Computed values

* Ru3PtGeSi3, (110)-oriented film, about 11 Å thick, with Pb for the outermost Si: PBEsol mean nearest-neighbour distance 2.469 Å, distance between the outermost atomic planes 10.97 Å, shortest interatomic distance between a substituted site and the remainder of the film 2.706 Å
* InGa2BNP3 (P1): MACE-MPA-0 (machine-learned potential) GH 33.67 GPa, Hill Young's modulus EH 88.11 GPa, highest phonon frequency at q = 0 for the cell used in the calculation 586.3 cm⁻¹, alloy formation enthalpy from the Cm parent compounds Ga3BNP3 and In3BNP3 17.58 meV atom⁻¹, νH 0.308, longitudinal wave velocity of the polycrystalline aggregate 5.162 km/s
* CaIr2B2(010) slab (Fddd, orthorhombic), 9.2 Å film: LDA (remark: doubtful: it includes the strain energy of another functional's geometry) γ_surf 2.25 J/m²
* BaPdCuSb2 (P4/nmm, tetragonal), neutral Cu_{Sb} defect (5-fold site), 30-atom cell, from the pure elements: HSE06 (remark: doubtful: it includes the strain energy of another functional's geometry) formation energy 2.13 eV